Computed values

We ran PBEsol on a (010) slab of Al$_6$As$_2$PSb$_3$ (Cm) (thickness t = 6.2 Å) (remark: doubtful) and found that its work function Φ is 5.10 eV.

We ran r2SCAN+D3(BJ) on a nanosheet of Nb$_2$PdS$_3$Se$_3$ (Cm) (2-layer slab) (remark: doubtful) and found that its work function Φ is 5.50 eV.

We ran PBEsol on AsS$_2$SeTl$_3$ (Cm) (remark: doubtful: it includes the strain energy of another functional's geometry) and found that its mixing enthalpy with respect to R3m Tl$_3$AsS$_3$ and R3m Tl$_3$AsSe$_3$ is 1.744 meV atom⁻¹.

When Ni$_2$S$_2$Tl (I4/mmm) is calculated with r2SCAN, the DOS within ~0.2 eV of E$_F$ is 0.885 states/eV per atom.

We ran PET-OMat-S (machine-learned potential) on a lithium atom occupying a magnesium lattice site (LiMg) in F$_4$MgSr (Cmc2$_1$) (site fraction 1/4) and found that its energy of substitution is 5.13 eV.

When a palladium atom occupying a nickel lattice site (PdNi) (site 2 of 3) in Al$_2$Cu$_3$Ni$_3$ (P-4m2) (site fraction 1/12) is calculated with PBEsol, the lattice constant a is 3.665 Å, the lattice constant c is 6.866 Å, the average distance from the dopant site to its 12 nearest neighbors is 2.568 Å and the relative variation of the volume per atom is 1.373 %.

We ran PBEsol on a (100) slab of As$_2$Ru$_2$Sr (I4/mmm) (thickness t = 6.3 Å) and found that its DOS within ~0.2 eV of E$_F$ is 0.643 states/eV per atom.

We ran PBE on a neutral Zn interstitial in LiZnSb (Cmc21) (24-atom cell, from the pure elements) (remark: doubtful: it includes the strain energy of another functional's geometry) and found that its energy of formation is 2.14 eV.

When the (110) surface of RuFe2Ni (P4/mmm) (4.2 Å film) is calculated with r2SCAN, the magnetization M is 2.11 Bohr magnetons per atom.

When ZnAlInSe4 (I-4) is calculated with r2SCAN, the lattice constant a is 5.592 Å and the lattice constant c is 11.50 Å.

We ran HSE06 on the (10-10) surface of wurtzite CdSe (P63mc) (3.7 Å film) and found that its electron affinity (EA) is 3.46 eV. Experimentally, CdSe (hexagonal, P63mc) has an electron affinity of 4.95 eV.

We ran PW91 on the (11-20) surface of Ga2AlP2Sb (P3m1) (4.1 Å film) and found that its theoretical VBM–CBM gap is 1.84 eV.